Within EAM (force field), the (110) AlCuFeTi surface (F-43m) (4.1 Å thin film) is found to have a specific surface energy of 1.46 J m-2. Within r²SCAN, neutral V_Ta (6-fold site) in Ta2TiMgO8 (C2) (24-atom host supercell) is found to have a mean radial shift ⟨Δr⟩ of the defect's first neighbours (negative if inward) of 0.341 Å and a largest atomic shift in the host crystal of 0.590 Å. Within r²SCAN, Hg_In (site 1 of 2) in In2MgSe4 (I-4) (sublattice concentration 1/10) is found to have a substitutional energy of 2.42 eV. Cu_Ta in TaSi2 (P3212) (sublattice concentration 1/9) was studied in r²SCAN, where its substitutional energy equals 3.41 eV. Within rev-vdW-DF2, a (110) film of CaY2Ru (about 10 Å thick (on the ordered crystal's own axes), with Sr for the outermost Ca) is found to have a theoretical energy gap of 0.00 eV. Within HSE, the (101) ordered Mg0.8Zn0.2In surface (P4/mmm) (6.3 Å thin film) (remark: doubtful: it includes the strain energy of another functional's geometry) is found to have a specific surface energy of 0.55 J m-2. Within GGA-PBEsol, Ni_Cu in Ga2ZnCuLa (I-4m2) (sublattice concentration 1/5) is found to have a substitutional energy of -0.09 eV. Se substituting for O in CaWO4 (C2/c) (1 in 16) was studied in r²SCAN, where its a-axis length equals 7.696 Å, its lattice parameter b equals 11.69 Å, its c equals 5.413 Å, its mean distance between the dopant and the closest atom equals 2.326 Å and its per-atom volume change ΔV/V_0 equals 8.027 %. Within OFR2, neutral V_In (site 4 of 4) in AlGa2In4P7 (R3m) (42-atom host supercell) (remark: doubtful: the moment doesn't fit the electron count, so bands are partly filled on this k-mesh) is found to have a cell spin magnetic moment of 1.679 Bohr magnetons and a maximum spin magnetic moment on a single atom of 0.310 Bohr magnetons. Within GGA-PBEsol, InZnPS (R3m) is found to have a single-crystal elastic constant C13 of 40.57 GPa, a single-crystal elastic constant C33 of 127.6 GPa, a single-crystal elastic constant C44 of 26.99 GPa, a polycrystalline Poisson's ratio ν (Hill average) of 0.302, an isotropic aggregate V_P of 4.950 km s⁻¹ and a speed of sound (shear waves, polycrystal) of 2.635 km s⁻¹. Zn2RhIr2Y3Mg (Amm2) was studied in HISS, where its density of states within about 0.4 eV of the Fermi energy equals 0.399 states/eV per atom. Within HSEsol, PbGaIO6 (P312) is found to have a theoretical E_g (direct) of 3.563 eV. The (010) surface of BaAgBiSe3 (P21/m) (4.3 Å film) was studied in WC, where its ionization energy equals 4.68 eV. Within r²SCAN, Cl_Se (next to 3 Mg and 1 Zn) in Zn5MgS4Se2 (P3m1) (sublattice concentration 1/6) is found to have a substitutional energy of 1.10 eV. Sc_Lu in SnPdLu (P31m) (sublattice concentration 1/9) was studied in HSE, where its density of states within about 0.4 eV of the Fermi energy equals 0.323 states/eV per atom. Within r2SCAN+rVV10, neutral V_Te (site 3 of 4) in Mo2NbSe2Te4 (P3m1) (36-atom host supercell) is found to have a mean radial shift ⟨Δr⟩ of the defect's first neighbours (negative if inward) of -0.125 Å and a largest atomic shift in the host crystal of 0.139 Å.